* LaYAuZn (P4mm), (110) surface, 10.2 Å film: r2SCAN work function 3.2 eV
* Co$_{2}$Rh$_{7}$(10$\bar{1}$0) surface (P$\bar{3}$1m), 7.9 Å film: optB86b-vdW (remark: not the ground state) work function 4.7 eV
* Zr2CoSi (Pmc21), (010) surface, 15.9 Å film: HSE06 work function 3.7 eV
* Pd$_{2}$IrMg$_{6}$(10$\bar{1}$0) surface (P$\bar{3}$m1), 7.9 Å film: SCAN+rVV10 work function 3.8 eV
* PtZrGe(0 0 1) surface (Pnma), 11.5 Å film: r2SCAN work function 4.0 eV
* Y$_{6}$AsN$_{2}$S$_{2}$(1 1 0) surface (C2/m), 15.9 Å film: HSE06 work function 2.8 eV
* La$_{4}$Ca$_{3}$(1 0 1) surface (I4/mmm), 3.7 Å film: PBEsol (remark: doubtful: the cells may differ in a second way, such as a distortion that only some of them made, so their differences needn't come from the stated change) work function 3.0 eV
* Ag$_{2}$Sr$_{2}$Ge(0 1 0) surface (C2/c), 6.0 Å film: PBEsol work function 2.9 eV
* HfNi8 (I4/mmm), (110) surface, 10.7 Å film: HISS (remark: doubtful) work function 4.3 eV
* In$_{7}$Pd$_{2}$Sc(1 0 0) surface (I4/mmm), 4.5 Å film: r2SCAN work function 4.3 eV
* dibarium nitride (Ba$_{2}$N) (R$\bar{3}$m), (11$\bar{2}$0)-oriented surface, 9.9 Å film: PBEsol work function 2.2 eV
* ZnCu$_{4}$Ni$_{4}$(0 0 1) surface (I4/mmm), 7.1 Å film: vdW-DF3-opt1 work function 5.1 eV
* TiTa2Ge3Si3 (C2), (001) surface, 20.0 Å film: LDA work function 4.5 eV
* NiCuMg$_{2}$Ge$_{2}$(0 1 0) surface (Ibam), 6.2 Å film: PBEsol work function 3.7 eV
* W$_{3}$Ta$_{4}$Ti$_{4}$(1 1 0) surface (C2/m), 8.9 Å film: HSE06 work function 4.4 eV
* Sc$_{3}$Y$_{4}$(1 0 1) surface (I4/mmm), 10.2 Å film: r2SCAN work function 3.2 eV
* Co$_{2}$Fe(1 1 0) surface (C2/m), 13.6 Å film: r2SCAN work function 4.2 eV
* CdPd, thin film exposing the (110) face, about 11 Å thick: WC (remark: doubtful) work function 4.3 eV
* WPt5 (Cmmm), (010) surface, 11.7 Å film: optB88-vdW work function 5.0 eV
* Pt$_{3}$Mg$_{5}$(1 0 1) surface (I4/mcm), 4.7 Å film: PBEsol work function 3.8 eV
* Ag$_{2}$Au(1 0 0) surface (Immm), 8.5 Å film: PBEsol (remark: doubtful) work function 4.5 eV
* Sc5Ru4Pt (P4/mmm), (101) surface, 6.2 Å film: r2SCAN work function 3.3 eV
* FeCoGa (I4mm), (100) surface, 5.7 Å film: HSE06 (remark: doubtful) work function 4.1 eV
* CuHf$_{3}$C(1 1 0) surface (Cmcm), 12.6 Å film: BEEF-vdW work function 3.4 eV
* MoW$_{2}$Ta$_{2}$S$_{10}$ (Cm), two-dimensional (2D) nanosheet, 2 layers: r2SCAN+SOC work function 5.7 eV
* Al$_{2}$Cu$_{3}$NiHf$_{2}$(11$\bar{2}$0) surface (P3m1), 8.3 Å film: r2SCAN work function 4.6 eV
* Cu$_{2}$Ta(11$\bar{2}$0) surface (P6/mmm), 6.3 Å film: r2SCAN+SOC work function 5.0 eV
* Pt$_{4}$La$_{4}$Sr(1 0 0) surface (I4/m), 19.1 Å film: BEEF-vdW work function 3.2 eV
* MnPd2In (Fm-3m), (110) surface, 4.5 Å film: AM05 work function 4.2 eV
* Fe8Co2Si (C2/m), (001) surface, 11.9 Å film: r2SCAN work function 3.9 eV
* GaPdSc(10$\bar{1}$0) surface (P$\bar{6}$2m), 6.3 Å film: TASK work function 3.2 eV
* Hf5Zn (Cmmm), (010) surface, 6.5 Å film: HSE06 work function 3.6 eV